Computed values

| formula | space group | case | functional | remark | result |
|---|---|---|---|---|---|
| GaSb | - | oxygen interstitial | DD-RSH-CAM | a lower state may be missing; a further charge may be stable; a charge may not be stable; this method missed its lab check | most positive thermodynamically stable charge state 0.00 e; lowest value of q among the stable charge states -2 e |
| monoclinic WO₃ | P2₁/c | copper interstitial | DD-RSH-CAM | a further charge may be stable; a lower state may be missing; this method missed its lab check | most positive thermodynamically stable charge state 3 e; lowest value of q among the stable charge states 0.00 e |
| 4H-SiC | P6₃mc | rhenium on the carbon site, Wyckoff 2a site, 4-fold coordinated by Si, mean neighbour distance 1.89 Å | DD-RSH-CAM | a further charge may be stable | most positive thermodynamically stable charge state 3 e; lowest value of q among the stable charge states -1 e |
| ZnSe | - | hydrogen on the selenium site | r2SCAN with HSE06 band edges | this method missed its lab check | most positive thermodynamically stable charge state 1 e; lowest value of q among the stable charge states -1 e |
| beta-MoSi₂ | P6₂22 | copper interstitial | r2SCAN with HSE06 band edges | a lower state may be missing; this method missed its lab check | most positive thermodynamically stable charge state 1 e; lowest value of q among the stable charge states 0.00 e |
| triclinic Ge₄Se₃S | P1̄ | carbon interstitial, ordered phase of the alloy | HSE06 hybrid DFT | a lower state may be missing; a charge may not be stable; a further charge may be stable; this method missed its lab check | most positive thermodynamically stable charge state 2 e |
| Si | - | cerium on a lattice site | DD-RSH-CAM | not checked against measurements | most positive thermodynamically stable charge state 1 e; lowest value of q among the stable charge states -1 e |
| hexagonal La2O3 | P-3m1 | Ag on La's site | DD-RSH-CAM | a further charge may be stable | most positive thermodynamically stable charge state 2 e; lowest value of q among the stable charge states -4 e |
| FeSi-type RuSi | P2₁3 | molybdenum interstitial | r2SCAN with HSE06 band edges | a lower state may be missing; a further charge may be stable; a charge may not be stable; this method missed its lab check | most positive thermodynamically stable charge state 3 e |
| HfZrO4 | P-1 | N on O's site, an ordered alloy, on the 2i site with 1 Hf + 2 Zr + 1 O neighbours at a mean 2.20 Å | HSE06 hybrid DFT | a further charge may be stable; not checked against measurements | most positive thermodynamically stable charge state 5 e; lowest value of q among the stable charge states -1 e |
| zinc-blende AlP | - | antimony on the aluminum site | r2SCAN with HSE06 band edges | - | most positive thermodynamically stable charge state 2 e; lowest value of q among the stable charge states 0.00 e |
| orthorhombic GeAsSe | Pnna | iodine on the selenium site | r2SCAN+rVV10 with HSE06 band edges | a further charge may be stable; this method missed its lab check | most positive thermodynamically stable charge state 1 e; lowest value of q among the stable charge states -1 e |